We ran r2SCAN+rVV10 on C$_{14}$H$_{14}$Br$_{4}$Hg$_{2}$S$_{2}$ in No. 15 and found that its electrons per atom (filled shells, Br 4p) is 5.5 and its band centre from the valence band top (filled shells, Br 4p) is -1.37 eV.
When Al1 Cr3 O6 in No. 164 is calculated with r2SCAN+U, the electrons per atom (filled shells, Al 3p) is 0.6, the band centre from the valence band top (filled shells, Al 3p) is -6.40 eV, the electrons per atom (filled shells, Cr 3d) is 4.1, the band centre from the valence band top (filled shells, Cr 3d) is -3.36 eV, the electrons per atom (filled shells, O 2p) is 5.0 and the band centre from the valence band top (filled shells, O 2p) is -5.00 eV.
We ran r2SCAN on As1 H1 O5 Zn2 in No. 58 and found that its electrons per atom (filled shells, Zn 3d) is 9.9, its band centre from the valence band top (filled shells, Zn 3d) is -4.13 eV, its electrons per atom (filled shells, H 1s) is 0.3, its band centre from the valence band top (filled shells, H 1s) is -6.01 eV, its electrons per atom (filled shells, As 4s) is 0.5 and its band centre from the valence band top (filled shells, As 4s) is -9.14 eV.
When SrFePuO6 in P-31c is calculated with r2SCAN+U, the electrons per atom (filled shells, Fe 3d) is 5.6, the band centre from the valence band top (filled shells, Fe 3d) is -5.58 eV, the electrons per atom (filled shells, Pu 6d) is 1.6, the band centre from the valence band top (filled shells, Pu 6d) is -3.72 eV, the electrons per atom (filled shells, Pu 5f) is 4.7 and the band centre from the valence band top (filled shells, Pu 5f) is -2.13 eV.
We ran r2SCAN+rVV10 on K1 Rb1 S4 Sb2 in No. 5 and found that its electrons per atom (filled shells, Sb 5p) is 2.5, its electrons per atom (filled shells, S 3p) is 4.8 and its band centre from the valence band top (filled shells, S 3p) is -2.11 eV.
When Cr3 Ni1 Sb4 in No. 164 is calculated with r2SCAN, the electrons per atom (filled shells, Cr 3d) is 5.0, the band centre from the Fermi level (filled shells, Cr 3d) is -2.32 eV, the electrons per atom (filled shells, Ni 3d) is 8.8, the band centre from the Fermi level (filled shells, Ni 3d) is -2.53 eV, the electrons per atom (filled shells, Sb 5s) is 1.6 and the band centre from the Fermi level (filled shells, Sb 5s) is -9.85 eV.
We ran r2SCAN+rVV10 on TlInBi in P-6m2 and found that its electrons per atom (filled shells, Bi 6s) is 1.8, its band centre from the Fermi level (filled shells, Bi 6s) is -10.70 eV, its electrons per atom (filled shells, Bi 6p) is 3.1 and its band centre from the Fermi level (filled shells, Bi 6p) is -2.62 eV.
We ran r2SCAN on Ca1 O6 Sb1 V1 in No. 163 and found that its electrons per atom (filled shells, V 3d) is 2.8, its band centre from the valence band top (filled shells, V 3d) is -3.17 eV, its electrons per atom (filled shells, Sb 5s) is 0.7, its band centre from the valence band top (filled shells, Sb 5s) is -7.19 eV, its electrons per atom (filled shells, Sb 5p) is 1.0 and its band centre from the valence band top (filled shells, Sb 5p) is -4.17 eV.
We ran r2SCAN on Au6Zn5Al in C2/m and found that its electrons per atom (filled shells, Au 5d) is 9.7, its band centre from the Fermi level (filled shells, Au 5d) is -5.36 eV, its electrons per atom (filled shells, Zn 3d) is 10, its band centre from the Fermi level (filled shells, Zn 3d) is -8.01 eV, its electrons per atom (filled shells, Al 3p) is 2.9 and its band centre from the Fermi level (filled shells, Al 3p) is -4.65 eV.
When SrY2In2 in P4/mbm is calculated with r2SCAN, the electrons per atom (filled shells, Y 4d) is 2.0, the band centre from the Fermi level (filled shells, Y 4d) is -1.36 eV, the electrons per atom (filled shells, In 5s) is 1.2, the band centre from the Fermi level (filled shells, In 5s) is -5.55 eV, the electrons per atom (filled shells, In 5p) is 2.6 and the band centre from the Fermi level (filled shells, In 5p) is -1.61 eV.
When As3 Ca2 Cu2 in No. 63 is calculated with r2SCAN, the electrons per atom (filled shells, Cu 3d) is 9.7, the band centre from the Fermi level (filled shells, Cu 3d) is -3.04 eV, the electrons per atom (filled shells, As 4s) is 1.8, the band centre from the Fermi level (filled shells, As 4s) is -11.07 eV, the electrons per atom (filled shells, As 4p) is 4.3 and the band centre from the Fermi level (filled shells, As 4p) is -3.01 eV.
We ran r2SCAN on LaNbGe in P4/nmm and found that its electrons per atom (filled shells, Ge 4s) is 1.3, its band centre from the Fermi level (filled shells, Ge 4s) is -8.35 eV, its electrons per atom (filled shells, Ge 4p) is 3.0 and its band centre from the Fermi level (filled shells, Ge 4p) is -2.23 eV.